Computed values

According to r2SCAN+rVV10 with HSE06 band edges, Lu2Ti2O7(100) (Fd-3m) on a TaON(100) (P2_1/c) substrate has an E_v(film) - E_v(substrate) of 0.113 eV and an E_c(film) - E_c(substrate) of 1.31 eV.

At the r2SCAN+rVV10 with HSE06 band edges level, F-43m AgI(110) on I41/amd Mg2NF(101), fit 2 shows an E_v(film) - E_v(substrate) of -0.645 eV and an E_c(film) - E_c(substrate) of -2.04 eV.

According to r2SCAN+rVV10 with HSE06 band edges, MgO(100) (Fm-3m) on a SnS(100) (Pnma) substrate has an E_v(film) - E_v(substrate) of -1.81 eV and an E_c(film) - E_c(substrate) of 3.65 eV.

According to r2SCAN+rVV10 with HSE06 band edges, F-43m CdS(110) on P4/nmm LaCuOSe(100), fit 2 has an E_v(film) - E_v(substrate) of -1.37 eV and an E_c(film) - E_c(substrate) of -1.88 eV.

At the r2SCAN+rVV10 with HSE06 band edges level, Cu3NbS4(100) (P-43m) on a NaCl(100) (Fm-3m) substrate shows an E_v(film) - E_v(substrate) of 2.45 eV and an E_c(film) - E_c(substrate) of -1.65 eV.

At the r2SCAN+rVV10 with HSE06 band edges level, Si2CN4(100) (Aea2) on a Ca4Sb2O(001) (I4/mmm) substrate shows an E_v(film) - E_v(substrate) of -2.15 eV and an E_c(film) - E_c(substrate) of 2.26 eV.

According to r2SCAN+rVV10 with HSE06 band edges, Fm-3m Na2Se(111) on P4mm BaTiO3(100), fit 2 has an E_v(film) - E_v(substrate) of 1.90 eV and an E_c(film) - E_c(substrate) of 1.56 eV.

According to r2SCAN+rVV10 with HSE06 band edges, SnF3(111) (Fm-3m) on a Cu2O(111) (Pn-3m) substrate has an E_v(film) - E_v(substrate) of -2.35 eV and an E_c(film) - E_c(substrate) of -0.336 eV.

At the r2SCAN+rVV10 with HSE06 band edges level, P(010) (Cmce) on a Cu3NbSe4(110) (P-43m) substrate shows an E_v(film) - E_v(substrate) of 0.425 eV and an E_c(film) - E_c(substrate) of -1.33 eV.

According to r2SCAN+rVV10 with HSE06 band edges, GeSb2Te4(0001) (R-3m) on a ZnS(0001)A (P6_3mc) [4H polytype] substrate has an E_v(film) - E_v(substrate) of 2.06 eV and an E_c(film) - E_c(substrate) of -1.15 eV.

At the r2SCAN+rVV10 with HSE06 band edges level, ZnTe(110) (F-43m) on a BaCeO3(001) (Pnma) substrate shows an E_v(film) - E_v(substrate) of 2.25 eV and an E_c(film) - E_c(substrate) of 0.385 eV.

According to r2SCAN+rVV10 with HSE06 band edges, ZnO(11-20) (P6_3mc) on a SrWO4(001) (I4_1/a) substrate has an E_v(film) - E_v(substrate) of 1.20 eV and an E_c(film) - E_c(substrate) of -2.23 eV.

At the r2SCAN+rVV10 with HSE06 band edges level, P4/nmm ThOS(001) on F-43m GaAs(100) shows an E_v(film) - E_v(substrate) of -2.01 eV and an E_c(film) - E_c(substrate) of -1.47 eV.

According to r2SCAN+rVV10 with HSE06 band edges, I4/mcm BaTe2(101) on P-421m BaSe3(001) has an E_v(film) - E_v(substrate) of 1.09 eV and an E_c(film) - E_c(substrate) of 0.316 eV.

According to r2SCAN+rVV10 with HSE06 band edges, BaSrTi2O6(100) (I4mm) [perovskite (110)] on a Sb2S3(100) (Pnma) substrate has an E_v(film) - E_v(substrate) of -1.73 eV and an E_c(film) - E_c(substrate) of -0.205 eV.

According to r2SCAN+rVV10 with HSE06 band edges, ZnTe(110) (F-43m) on a Cu2HgSiTe4(103) (I-42m) substrate, lattice match 3 has an E_v(film) - E_v(substrate) of -0.476 eV and an E_c(film) - E_c(substrate) of 0.865 eV.

According to r2SCAN+rVV10 with HSE06 band edges, BaF2(111) (Fm-3m) on a BiOF(001) (P4/nmm) substrate has an E_v(film) - E_v(substrate) of -1.71 eV and an E_c(film) - E_c(substrate) of 2.92 eV.

At the r2SCAN+rVV10 with HSE06 band edges level, GaN(110) (F-43m) on a MgAl2O4(110) (Fd-3m) substrate shows an E_v(film) - E_v(substrate) of 1.94 eV and an E_c(film) - E_c(substrate) of -2.32 eV.

According to r2SCAN+rVV10 with HSE06 band edges, ThO2(110) (Fm-3m) on a CaF2(110) (Fm-3m) substrate, lattice match 2 has an E_v(film) - E_v(substrate) of 2.77 eV and an E_c(film) - E_c(substrate) of -0.687 eV.

According to r2SCAN+rVV10 with HSE06 band edges, Cm ScAl3N4(010) [wurtzite (11-20)] on Pmc21 AlGaN2(100) [wurtzite (11-20)] has an E_v(film) - E_v(substrate) of -0.272 eV and an E_c(film) - E_c(substrate) of 0.379 eV.

According to r2SCAN+rVV10 with HSE06 band edges, Fm-3m LiI(110) on C2/m SrBi2O4(100) has an E_v(film) - E_v(substrate) of 0.908 eV and an E_c(film) - E_c(substrate) of 2.34 eV.

At the r2SCAN+rVV10 with HSE06 band edges level, TeO2(110) (P4_12_12) on a Tm2O2S(0001) (P-3m1) substrate (remark: 4f levels left out) shows an E_v(film) - E_v(substrate) of -0.701 eV and an E_c(film) - E_c(substrate) of -0.707 eV.

At the r2SCAN+rVV10 with HSE06 band edges level, CdSe(110) (F-43m) on a RbLuO2(0001) (R-3m) substrate, lattice match 2 shows an E_v(film) - E_v(substrate) of -1.16 eV and an E_c(film) - E_c(substrate) of -4.94 eV.

At the r2SCAN+rVV10 with HSE06 band edges level, KMgF3(110) (Pm-3m) on a CuGaSe2(101) (I-42d) substrate, lattice match 2 shows an E_v(film) - E_v(substrate) of -5.56 eV and an E_c(film) - E_c(substrate) of 2.88 eV.

At the r2SCAN+rVV10 with HSE06 band edges level, P63/m Ca5P3O12F(10-11) on R-3c Al2O3(01-12), fit 2 shows an E_v(film) - E_v(substrate) of -0.557 eV and an E_c(film) - E_c(substrate) of -1.21 eV.

According to r2SCAN+rVV10 with HSE06 band edges, R-3m CuRhO2(10-11) on C2/m Ga2O3(100), fit 2 has an E_v(film) - E_v(substrate) of 1.64 eV and an E_c(film) - E_c(substrate) of -0.233 eV.

According to r2SCAN+rVV10 with HSE06 band edges, AgScSe2(10-10) (P-3m1) on an YOF(0001) (R-3m) substrate has an E_v(film) - E_v(substrate) of 3.79 eV and an E_c(film) - E_c(substrate) of -1.52 eV.

According to r2SCAN+rVV10 with HSE06 band edges, Ga2O3(100) (C2/m) on a Ba2ZrO4(001) (I4/mmm) substrate has an E_v(film) - E_v(substrate) of -1.07 eV and an E_c(film) - E_c(substrate) of -1.51 eV.

At the r2SCAN+rVV10 with HSE06 band edges level, La2O3(0001) (P-3m1) on a La2O2Se(0001) (P-3m1) substrate shows an E_v(film) - E_v(substrate) of -1.49 eV and an E_c(film) - E_c(substrate) of 0.522 eV.

According to r2SCAN+rVV10 with HSE06 band edges, F-43m ZnS(100) on Fm-3m NaH(100) has an E_v(film) - E_v(substrate) of 0.613 eV and an E_c(film) - E_c(substrate) of -0.879 eV.

At the r2SCAN+rVV10 with HSE06 band edges level, P-4m2 InGaSb2(100) [zincblende (110)] on Pnma LaScO3(100) shows an E_v(film) - E_v(substrate) of 3.42 eV and an E_c(film) - E_c(substrate) of -2.31 eV.

According to r2SCAN+rVV10 with HSE06 band edges, CdCN2(11-20) (R-3m) on a ZnO(11-20) (P6_3mc) substrate has an E_v(film) - E_v(substrate) of 0.231 eV and an E_c(film) - E_c(substrate) of 1.31 eV.